First-principles data

PET-OMAD-S (machine-learned potential) predicts that monoclinic Si2SO3 in C2 has a Hill shear modulus of 27.98 GPa, an isotropic Young's modulus in the Voigt–Reuss–Hill (VRH) scheme of 62.47 GPa, a largest normal-mode wavenumber at the simulation cell's Brillouin-zone center of 1040 cm⁻¹, an energy of mixing ΔE_mix (reference states: SiS2 and SiO2, both in space group I-42d) of 55.40 meV per atom, a ν_VRH of 0.116 and a longitudinal sound velocity vl (polycrystalline) of 5.337 km s⁻¹.
PET-OMAD-S (machine-learned potential) gives cubic CaLiScIn in F-43m a Hill shear modulus of 25.63 GPa, an isotropic Young's modulus in the Voigt–Reuss–Hill (VRH) scheme of 63.55 GPa, a second-order elastic constant C11 of 60.97 GPa, a second-order elastic constant C12 of 30.63 GPa, a second-order elastic constant C44 of 36.41 GPa and a ν_VRH of 0.240.
PET-MAD-S 1.6 (machine-learned potential) predicts that tetragonal ordered KMgP0.5Sb0.5 in P4mm has a Hill shear modulus of 20.12 GPa, an isotropic Young's modulus in the Voigt–Reuss–Hill (VRH) scheme of 48.60 GPa, a second-order elastic constant C11 of 69.00 GPa, a second-order elastic constant C12 of 5.24 GPa, a second-order elastic constant C13 of 14.96 GPa and a second-order elastic constant C33 of 43.46 GPa.
DFT-HSE06 gives tetragonal MnSiAl in P4_2/mmc (remark: doubtful) a Hill shear modulus of 30.69 GPa, an isotropic Young's modulus in the Voigt–Reuss–Hill (VRH) scheme of 69.55 GPa, a second-order elastic constant C11 of 183.5 GPa, a second-order elastic constant C12 of -16.08 GPa, a second-order elastic constant C13 of 37.10 GPa and a second-order elastic constant C33 of 18.95 GPa.
DFT (LDA) gives NbCoPb in F-43m a Hill shear modulus of 69.55 GPa, an isotropic Young's modulus in the Voigt–Reuss–Hill (VRH) scheme of 183.3 GPa, a second-order elastic constant C11 of 300.7 GPa, a second-order elastic constant C12 of 101.6 GPa and a second-order elastic constant C44 of 54.51 GPa.
DFT-PBEsol gives monoclinic PbZn3Se2Te2 in Pm a Hill shear modulus of 14.60 GPa, an isotropic Young's modulus in the Voigt–Reuss–Hill (VRH) scheme of 39.02 GPa, a ν_VRH of 0.336, a longitudinal sound velocity vl (polycrystalline) of 3.099 km s⁻¹ and a S-wave velocity of the polycrystalline material of 1.539 km s⁻¹.
DFT-PBEsol predicts that tetragonal K2CaCdBi2 in P-4m2 has a Hill shear modulus of 12.01 GPa, an isotropic Young's modulus in the Voigt–Reuss–Hill (VRH) scheme of 30.23 GPa, a second-order elastic constant C11 of 44.13 GPa, a second-order elastic constant C12 of 9.21 GPa and a second-order elastic constant C13 of 12.34 GPa.
MACE-MPA-0 (machine-learned potential) gives TaTi3Si2Ge2 in Pmmm a Hill shear modulus of 49.41 GPa, an isotropic Young's modulus in the Voigt–Reuss–Hill (VRH) scheme of 132.6 GPa, a ν_VRH of 0.342, a longitudinal sound velocity vl (polycrystalline) of 5.454 km s⁻¹, a S-wave velocity of the polycrystalline material of 2.671 km s⁻¹ and a ΘD (elastic) of 356.2 K.
PET-OMAD-S (machine-learned potential) gives alpha′-Ga2S3 in Cc a Hill shear modulus of 25.22 GPa, an isotropic Young's modulus in the Voigt–Reuss–Hill (VRH) scheme of 60.10 GPa, a ν_VRH of 0.192, a longitudinal sound velocity vl (polycrystalline) of 4.245 km s⁻¹, a S-wave velocity of the polycrystalline material of 2.622 km s⁻¹ and a ΘD (elastic) of 310.4 K.
PET-OMAD-S+D3(BJ) (machine-learned potential) predicts that RbKO in P42/mmc has a Hill shear modulus of 8.28 GPa, an isotropic Young's modulus in the Voigt–Reuss–Hill (VRH) scheme of 22.83 GPa, a second-order elastic constant C11 of 44.24 GPa, a second-order elastic constant C12 of 33.77 GPa, a second-order elastic constant C13 of 14.15 GPa and a second-order elastic constant C33 of 69.59 GPa.
SG4 predicts that hexagonal BaCdSe2 in P6_3/mmc has a Hill shear modulus of 18.05 GPa, an isotropic Young's modulus in the Voigt–Reuss–Hill (VRH) scheme of 48.48 GPa, a second-order elastic constant C11 of 72.14 GPa, a second-order elastic constant C12 of 43.85 GPa and a second-order elastic constant C13 of 36.54 GPa.
MACE-MPA-0 (machine-learned potential) gives trigonal LaEr2NC2 in P-3m1 a Hill shear modulus of 44.69 GPa, an isotropic Young's modulus in the Voigt–Reuss–Hill (VRH) scheme of 117.0 GPa, a second-order elastic constant C11 of 160.9 GPa, a second-order elastic constant C12 of 54.94 GPa, a second-order elastic constant C13 of 74.00 GPa and a second-order elastic constant C33 of 204.9 GPa.